Computed values

- Ce2ZrO6 (space group P-3m1), -0.8% biaxial strain in the (0001) plane: CHGNet 0.3.0+D3(BJ) (machine-learned potential) atomic volume 13 Å3/atom
- NbTaW2 (space group F-43m), at 6 GPa: DFT-PBE atomic volume 16 Å3/atom